{"formula": "interstitial H near SiO₂ on Si-strained Si₀.₇₅Ge₀.₂₅(110)", "case": "1.3 Å from interface 1 in a-SiO₂, bonded to 1 O for q = +1 and to 1 Si for q = -1", "xc": "HISS", "remark": "one site in one model; shallow levels aren't counted; its rebonding leaves an atom further out short of a bond", "equilibrium trap charge state with the Fermi level at Ev of Si₀.₇₅Ge₀.₂₅ [e]": 1, "charge state with the lowest formation energy for EF at the CBM of Si₀.₇₅Ge₀.₂₅ [e]": -1}
{"formula": "a-InGaZnO (In:Ga:Zn = 3:2:1)", "case": "In atom (bonded to 6 O; 1.88 Å from the defect) at an O vacancy (charge +2; the missing O was bonded to 1 In and 2 Ga; nearest metals In at 1.9 Å, Ga at 2.2 Å, Ga at 2.7 Å, Ga at 3.4 Å and Ga at 3.5 Å)", "xc": "DFT (r2SCAN)", "remark": "such values missed their lab check, which had only other elements; a learned potential made the glass; includes a lasting rearrangement of the glass", "¹¹⁵In nuclear quadrupole coupling constant (C_Q) [MHz]": 188, "electric field gradient asymmetry parameter": 0.72}
{"formula": "a-InGaZnO (In:Ga:Zn = 1:1:4)", "case": "O atom (neighbours Zn at 1.96 Å (which has 4 O), Zn at 2.04 Å (4 O), Zn at 2.05 Å (4 O), In at 2.14 Å (5 O); 2.43 Å from the defect) at an O vacancy (charge +2; the missing O was bonded to 1 In and 3 Zn; nearest metals Zn at 1.8 Å, Zn at 2.0 Å, Zn at 2.2 Å, In at 2.4 Å and Ga at 3.5 Å)", "xc": "DFT (r2SCAN)", "remark": "such values missed their lab check; a learned potential made the glass; the sign means little, as η is near 1", "NQCC C_Q for ¹⁷O [MHz]": -2.04, "electric field gradient asymmetry parameter": 0.80}
{"formula": "a-InGaZnO (In:Ga:Zn = 3:1:1)", "case": "O atom (bonded to 3 In and 1 Ga; 2.84 Å from the defect) at an O vacancy holding one H (charge -1; as H on metal; the missing O was bonded to 4 In; nearest metals In at 2.2 Å, In at 2.3 Å, In at 2.5 Å, In at 2.6 Å and Ga at 3.5 Å)", "xc": "DFT (r2SCAN)", "remark": "not checked against measurements; a learned potential made the glass; it may ionize in a larger cell; metals trap two of the electrons, and in HSE06 such forms are almost never as stable as charge +1; without the cell's charged background, about 0.2 eV higher per unit of positive charge; with the core hole its sign may differ", "O 1s binding energy shift in the initial-state approximation, relative to the O mean in the pristine film [eV]": 0.80, "initial-state oxygen 1s core-electron binding energy minus that of the same atom without the defect [eV]": 0.17}
{"formula": "SiHMe3 adsorbed on bare rutile SnO2(110)", "case": "undissociated, 0.78 molecules/nm²", "xc": "RPBE-D3//r2SCAN+rVV10", "remark": "not checked against measurements; depends on the slab's thickness; at best metastable, as a reacted form is lower in r2SCAN+rVV10", "adsorption energy E_ads (negative = exothermic) [eV]": -0.99}
{"formula": "Cl-passivated 2×1 Ge(100) surface with each dimer atom capped by a single Cl", "case": "one impact of a neutral 25 eV Ar atom, normal incidence, aim point 0.1 Å from the highest-lying Ge, line–atom distances 0.70 Å (Cl, 2.0 Å above top) and 0.10 Å (Ge, at top), 0 K slab, depth = distance below the highest host atom, negative when above", "xc": "r2SCAN molecular dynamics", "remark": "one trajectory, not a mean", "r(projectile–nearest atom) at t = 1.2 fs [Å]": 3.69, "r(projectile–nearest atom) at t = 7.1 fs [Å]": 3.05, "r(projectile–nearest atom) at t = 13 fs [Å]": 2.43, "r(projectile–nearest atom) at t = 19.3 fs [Å]": 1.88, "r(projectile–nearest atom) at t = 25.5 fs [Å]": 1.66, "r(projectile–nearest atom) at t = 29.5 fs [Å]": 1.81}
{"formula": "a-InGaZnO (In:Ga:Zn = 4:2:3)", "case": "O atom (bonded to 3 In and 1 Ga; 3.38 Å from the defect) at an O vacancy holding one H (charge -1; as H on metal; the missing O was bonded to 1 In, 1 Ga and 2 Zn; nearest metals Zn at 1.6 Å, Ga at 1.7 Å, Zn at 2.0 Å, In at 2.6 Å and Zn at 3.2 Å)", "xc": "DFT (r2SCAN)", "remark": "not checked against measurements; a learned potential made the glass; it may ionize in a larger cell; metals trap two of the electrons, and in HSE06 such forms are almost never as stable as charge +1; without the cell's charged background, about 0.2 eV higher per unit of positive charge; with the core hole its sign may differ", "O 1s binding energy shift in the initial-state approximation, relative to the O mean in the pristine film [eV]": 0.32, "initial-state oxygen 1s core-electron binding energy minus that of the same atom without the defect [eV]": 0.00}
{"formula": "a Ge dangling bond (backed by two Ge and one O) with added NH2 near the interface of Al2O3 on Ge(001)", "case": "0.8 Å into the Ge from interface 1, the upper (001) face of Ge against Al2O3", "xc": "HISS", "remark": "one site in one model; the site was built around H, so may be tight; a lower structure may be missing; the passivant also bonds to other atoms; not checked against measurements", "energy released on binding a free NH₂ radical (positive if bound), charge 0 throughout [eV]": 3.61, "NH₂ dissociation energy to the free NH₂ radical, Fermi level at the valence-band edge of germanium [eV]": 3.61, "NH₂ binding energy vs. the free radical, positive when bound, EF at Ge mid-gap [eV]": 3.45, "ΔEb (positive if bound) vs. free •NH₂, EF = Ec of Ge [eV]": 2.98}
{"formula": "the gas-phase dissociative ionization e⁻ + P(NCO)3 → P(NCO)2⁺ + NCO + 2 e⁻", "xc": "CCSD(T)//ωB97X-D3(BJ)", "remark": "not checked against measurements", "thermochemical onset at 0 K [eV]": 11.43}
{"formula": "a-InGaZnO (In:Ga:Zn = 2:1:1)", "case": "O atom (bonded to 1 In and 2 Zn; 2.63 Å from the defect) at an O vacancy (charge 0; the missing O was bonded to 3 In and 1 Zn; nearest metals Zn at 1.5 Å, In at 2.1 Å, In at 2.1 Å, In at 2.6 Å and In at 3.5 Å)", "xc": "DFT (r2SCAN)", "remark": "not checked against measurements; a learned potential made the glass; it may ionize in a larger cell; with the core hole its sign may differ", "O 1s binding energy shift in the initial-state approximation, relative to the O mean in the pristine film [eV]": -0.15, "initial-state oxygen 1s core-electron binding energy minus that of the same atom without the defect [eV]": 0.34}
{"formula": "antipolar Pbca Hf₀.₅Zr₀.₅O₂ (100) slab in vacuum (6 cation layers)", "case": "indexing cell 10.0 × 5.2 × 5.1 Å, alternate-plane Hf/Zr order, substitution per face: 1 × (2 Cl for one O) per 27 Å²", "xc": "r2SCAN+rVV10", "remark": "not checked against measurements", "effective coordination number (ECoN) of cation layer 1, counted from the surface (average of the two surfaces)": 6.2, "effective coordination number (ECoN) of cation layer 2, counted from the surface (average of the two surfaces)": 6.8, "effective coordination number (ECoN) of cation layer 3, counted from the surface (average of the two surfaces)": 6.8}
{"formula": "breaking of the Si–O bond of Si(CH₃)₂–O by H₃PO₄ in aqueous solution, in the Si(CH₃)₂O(SiH₂O) ring representing a low-k organosilicate", "case": "with 3 extra explicit water molecules and 1 M etchant, via an associative route", "xc": "LC-ωPBE-D3(BJ)/SMD//B3LYP-D4", "remark": "this method missed its lab check", "ΔG‡(25 °C, largest rise from reactants or any earlier minimum) [kJ/mol]": 51.8, "log₁₀(k_TST/s⁻¹) per bond (25 °C, [etchant] = 1 M)": 3.7}